Computed values

| Formula | Space group | Case | Theory | Remark | Result |
|---|---|---|---|---|---|
| Mo(110), with half a layer of O in threefold hollows (2×1) | - | C atom (in C12H30HfN3; bonded to 3 H and C; one of 6 alike) of reacted Hf(NEt2)4 (split into C12H30HfN3 (on O) and C4H10N (on Mo)), coverage 0.55 per nm² | RPBE ΔSCF on r2SCAN+rVV10 geometries | not checked against measurements; other products may be lower | core-level C 1s binding-energy shift (relative to C bonded to 3 H and C in gaseous Hf(NEt2)4, after adding the adsorbate-free surface's work function) -0.43 eV |
| 2×1-reconstructed Si(100) slab with both atoms of every dimer singly F-terminated | - | C atom (bonded to 2 H, C and Al; one of 3 alike) of intact adsorbed AlEt3, 0.85 nm⁻² coverage | PBEsol ΔSCF on r2SCAN+rVV10 geometries | not checked against measurements; at best metastable, as a reacted form is lower | core-level C 1s binding-energy shift (relative to C bonded to 2 H, C and Al in gaseous AlEt3) -1.09 eV |
| bare wurtzite ZnO(10-10) | - | C atom (in C4H10AlO; bonded to 3 H and Al) of the adsorbed product of the step AlMe2(OiPr) → AlMe(OiPr)* + Me*, coverage 0.75 per nm² | r2SCAN ΔSCF on r2SCAN+rVV10 geometries | not checked against measurements; the product may have lower forms | core-level C 1s binding-energy shift (relative to C bonded to 3 H and Al in gaseous AlMe2(OiPr)) -0.90 eV; initial-state part of the C 1s shift (relative to C bonded to 3 H and Al in gaseous AlMe2(OiPr)) 0.25 eV; final-state (screening) part of the C 1s shift (relative to C bonded to 3 H and Al in gaseous AlMe2(OiPr)) -1.15 eV |
| cubic diamond (carbon) | - | monovacancy complexed with H at an interstitial site, charge -3, atom: C with 3 C at 1.48 Å, 1.7 Å from the defect | PBEsol ΔSCF on r2SCAN geometries | such values missed their lab check; one k-point can split like atoms by about 0.3 eV | core-level C 1s binding-energy shift (relative to the perfect crystal) -5.90 eV |
| bare, unpassivated amorphous Al<sub>2</sub>O<sub>3</sub> | - | C atom (bonded to 3 H and Si; one of 3 alike) of intact adsorbed SiMe3(NMe2), 0.90 nm⁻² coverage | PBEsol ΔSCF on r2SCAN+rVV10 geometries | not checked against measurements; one small patch, and a learned potential made the glass; at best metastable, as a reacted form is lower | core-level C 1s binding-energy shift (relative to C bonded to 3 H and Si in gaseous SiMe3(NMe2)) 0.52 eV |
| clean (111) surface of copper | - | C atom (bonded to H and C, and to 3 Cu of the surface; one of 2 alike) of intact adsorbed C2H2, 1.14 nm⁻² coverage | RPBE ΔSCF on r2SCAN+rVV10 geometries | not checked against measurements | core-level C 1s binding-energy shift (relative to C bonded to H and C in gaseous C2H2, after adding the adsorbate-free surface's work function) -3.05 eV |
| SiO<sub>2</sub> on the {0001} faces of 4H-SiC | - | C atom (bonded to 3 Si at 1.79 to 1.80 Å; 2.4 Å from the defect's centre; 1.0 Å into the 4H-SiC from the interface at the Si face (0001) of 4H-SiC) at a Si vacancy with added 2 H (charge -1; spin moment 1 μB; 3.4 Å into the 4H-SiC from the interface at the Si face (0001) of 4H-SiC) in a stack | HSE06 ΔSCF | atoms' shifts narrowly missed their lab check; one small model of the interface; the mean of any spin-split line | core-level C 1s binding-energy shift (relative to the same atom without the defect) -2.21 eV |
| hydroxylated bixbyite In<sub>2</sub>O<sub>3</sub>(111) surface with 3.4 bridging OH groups per nm² | - | C atom (in CH4InO; bonded to 3 H and In) of the adsorbed product of the step O-InMe2* + H2O → O-InMe(OH)* + CH4 (earlier: InMe3 binds at O-H and loses Me as CH4), 0.56 nm⁻² coverage | HSE06 ΔSCF on r2SCAN+rVV10 geometries | not checked against measurements; the product may have lower forms | core-level C 1s binding-energy shift (relative to C bonded to 3 H and In in gaseous InMe3) -0.61 eV |
| AlN(0001) with 3/4 ML of F (1 ML = one per top-layer Al atom) | - | C atom (bonded to 3 H and In; C-In 2.11 Å) of intact adsorbed InMe3, 1.00 nm⁻² coverage | HSE06 ΔSCF on r2SCAN+rVV10 geometries | not checked against measurements; the slab has an unscreened polarization field; partly dissociated, with a bond stretched by over 18%; at best metastable, as a reacted form is lower; a bond of the surface opens | core-level C 1s binding-energy shift (relative to C bonded to 3 H and In in gaseous InMe3) 1.35 eV |
| hydroxyl-covered monoclinic HfO<sub>2</sub>(-111) with OH densities of 2.3 nm⁻² (terminal) and 2.3 nm⁻² (bridging) | - | C atom (in C8H10O2Ru; bonded to O and Ru; one of 2 alike) of the adsorbed product of the step Ru(dmbd)(CO)3 → Ru(dmbd)(CO)2* + CO (dmbd = 2,3-dimethylbutadiene), 0.76 nm⁻² coverage | PBEsol ΔSCF on r2SCAN+rVV10 geometries | not checked against measurements; the product may have lower forms | core-level C 1s binding-energy shift (relative to C bonded to O and Ru in gaseous Ru(dmbd)(CO)3) -1.19 eV |
| hydroxyl-covered anatase TiO<sub>2</sub>(001) with a terminal OH density of 4.7 × 10¹⁴ cm⁻² | - | C atom (in C4H12N, which has no bond to the surface; bonded to 2 H and 2 C; one of 2 alike) of reacted BuNH2 (turned into C4H12N (with H from the slab, with no bond to the surface)), 0.78 nm⁻² coverage | HSE06 ΔSCF on r2SCAN+rVV10 geometries | not checked against measurements; the real surface's full reconstruction is left out; other products may be lower | core-level C 1s binding-energy shift (relative to C bonded to 2 H and 2 C in gaseous BuNH2, a mean over 2 such atoms) 0.16 eV |
| Ir(111), with a quarter layer of O in fcc hollows (2×2) | - | C atom (bonded to 3 H and C; one of 2 alike) of intact adsorbed iPrOH, coverage 0.98 per nm² | RPBE ΔSCF on r2SCAN+rVV10 geometries | not checked against measurements; the hole is probably overscreened in this small cell | core-level C 1s binding-energy shift (relative to C bonded to 3 H and C in gaseous iPrOH, a mean over 2 such atoms, after adding the adsorbate-free surface's work function) -0.18 eV |
| bare β-Si3N4(0001) | - | C atom (bonded to 2 H and C, and to N of the surface) of intact adsorbed C2H4, coverage 0.67 per nm² | PBEsol ΔSCF on r2SCAN+rVV10 geometries | not checked against measurements; the surface is metastable, as it has a lower form | core-level C 1s binding-energy shift (relative to C bonded to 2 H and C in gaseous C2H4) 0.51 eV |
| clean (111) surface of aluminum | - | C atom (in C4F4; bonded to C, and to 3 Al of the surface) of reacted hexafluorobutadiene (split into 2 × F (on Al) and C4F4 (on Al)), 0.91 nm⁻² coverage | r2SCAN ΔSCF on r2SCAN+rVV10 geometries | not checked against measurements; other products may be lower | core-level C 1s binding-energy shift (relative to C bonded to 2 F and C in gaseous C4F6, after adding the adsorbate-free surface's work function) -9.67 eV; initial-state part of the C 1s shift (relative to C bonded to 2 F and C in gaseous C4F6, after adding the adsorbate-free surface's work function) -5.78 eV; final-state (screening) part of the C 1s shift (relative to C bonded to 2 F and C in gaseous C4F6, after adding the adsorbate-free surface's work function) -3.89 eV |
| OH-terminated α-cristobalite SiO<sub>2</sub>(101) bearing 4.9 single Si–OH groups per square nanometer | - | C atom (in C8H19HfN2; bonded to 2 H, N and C; one of 3 alike) of the adsorbed product of the step O-Hf(NEt2)3* → O-Hf(NEt2)(NEtCHMe)* + HNEt2 (earlier: Hf(NEt2)4 binds at O-H and loses NEt2 as HNEt2), 0.61 nm⁻² coverage | HSE06 ΔSCF on r2SCAN+rVV10 geometries | not checked against measurements; the product may have lower forms | core-level C 1s binding-energy shift (relative to C bonded to 2 H, N and C in gaseous Hf(NEt2)4, a mean over 8 such atoms) -0.06 eV |
| clean (10-10) surface of GaN | - | C atom (in C3H7O; bonded to 3 H and C; C-C 1.52 Å) of reacted iPrOH (split into C3H7O (on Ga) and H (on N)), 1.01 nm⁻² coverage | r2SCAN ΔSCF on r2SCAN+rVV10 geometries | not checked against measurements; other products may be lower | core-level C 1s binding-energy shift (relative to C bonded to 3 H and C in gaseous iPrOH, a mean over 2 such atoms) -1.35 eV; initial-state part of the C 1s shift (relative to C bonded to 3 H and C in gaseous iPrOH, a mean over 2 such atoms) -0.14 eV; final-state (screening) part of the C 1s shift (relative to C bonded to 3 H and C in gaseous iPrOH, a mean over 2 such atoms) -1.21 eV |
| bare TiSi<sub>2</sub> (001) substrate (C54 phase) | - | C atom (in C3H9Si; bonded to 3 H and Si, and to Ti of the surface) of reacted SiMe3(OMe) (split into C3H9Si (on Si and Ti) and CH3O (on Ti)), 0.64 nm⁻² coverage | PBEsol ΔSCF on r2SCAN+rVV10 geometries | not checked against measurements; the thin slab distorts; the surface is metastable, as it has a lower form; other products may be lower | core-level C 1s binding-energy shift (relative to C bonded to 3 H and Si in gaseous SiMe3(OMe), after adding the adsorbate-free surface's work function) -1.52 eV |
| monoclinic gallium sesquioxide | - | C on the O site complexed with Li at an interstitial site, charge +1, on the O site with 3 Ga at 1.84 to 1.94 Å, atom: C with 1 O at 1.60 Å and 3 Ga at 1.93 to 1.98 Å, part of the defect | r2SCAN ΔSCF | such values missed their lab check; less sure, as charge may have moved towards the hole | core-level C 1s binding-energy shift (relative to interstitial C at charge +4) -7.86 eV; final-state (screening) part of the C 1s shift (relative to interstitial C at charge +4) -0.93 eV |
| surface-hydroxylated m-ZrO<sub>2</sub>(-111) (4.5 OH_br/nm²) | - | C atom (in C4H12HfN2; bonded to 3 H and N; one of 4 alike) of the adsorbed product of the step O-H* + O-Hf(NMe2)3* → (O)2Hf(NMe2)2* + HNMe2 (earlier: Hf(NMe2)4 binds at O-H and loses NMe2 as HNMe2), 0.75 nm⁻² coverage | PBEsol ΔSCF on r2SCAN+rVV10 geometries | not checked against measurements; the product may have lower forms | core-level C 1s binding-energy shift (relative to C bonded to 3 H and N in gaseous Hf(NMe2)4, a mean over 8 such atoms) -0.83 eV |
| amorphous Ta<sub>2</sub>O<sub>5</sub> bearing 4.7 OH groups per square nanometer | - | C atom (bonded to 3 H and N; one of 2 alike) of intact adsorbed SiMe3(NMe2), 0.79 nm⁻² coverage | HSE06 ΔSCF on r2SCAN+rVV10 geometries | not checked against measurements; one small patch, and a learned potential made the glass; the surface is metastable, as it has a lower form; at best metastable, as a reacted form is lower | core-level C 1s binding-energy shift (relative to C bonded to 3 H and N in gaseous SiMe3(NMe2)) -1.33 eV |
| clean (110) surface of RuAl | - | C atom (in C12H13Ru; bonded to 2 C and Ru, and to Ru of the surface) of reacted (benzene)(1,3-cyclohexadiene)ruthenium (split into C12H13Ru (on Al and Ru) and H (on Ru)), 1.00 nm⁻² coverage | RPBE ΔSCF on r2SCAN+rVV10 geometries | not checked against measurements; other products may be lower | core-level C 1s binding-energy shift (relative to C bonded to H, 2 C and Ru in gaseous Ru(C6H6)(chd), C-C 1.42 to 1.43 Å, C-Ru 2.13 Å, after adding the adsorbate-free surface's work function) -0.88 eV |
| Ru(0001) with a quarter monolayer of atomic oxygen adsorbed at hcp hollows in a (2×2) arrangement | - | C atom (bonded to 3 H and C) of intact adsorbed Pt(MeCp)Me3, 0.99 nm⁻² coverage | PBEsol ΔSCF on r2SCAN+rVV10 geometries | not checked against measurements; partly dissociated, with a bond stretched by over 18% | core-level C 1s binding-energy shift (relative to C bonded to 3 H and C in gaseous Pt(MeCp)Me3, after adding the adsorbate-free surface's work function) -1.13 eV |
| 4H-SiC | P63mc | P on C's site next to Si on C's site, 4H polytype, charge +1, on the C site with 4 Si at 1.88 to 1.90 Å and the C site with 4 Si at 1.89 Å, atom: C with 4 Si at 1.87 to 1.91 Å, 3.1 Å from the defect | PBEsol ΔSCF on r2SCAN geometries | such values missed their lab check | core-level C 1s binding-energy shift (relative to the same site in the perfect crystal) 0.46 eV; core-level C 1s binding-energy shift (relative to the mean over C's sites in the perfect crystal) 0.49 eV |
| fluorinated bixbyite Y2O3(111), with 3.1 bridging F per nm² | - | C atom (in C5HF6O2; bonded to O and 2 C; one of 2 alike) of reacted hexafluoroacetylacetone (enol) (split into C5HF6O2 (on Y) and H (on O)), coverage 0.52 per nm² | HSE06 ΔSCF on r2SCAN+rVV10 geometries | not checked against measurements; other products may be lower; less sure, as electrons probably drifted into a level that the hole pulls down | core-level C 1s binding-energy shift (relative to C bonded to O and 2 C in gaseous Hhfac, a mean over 2 such atoms) -1.82 eV |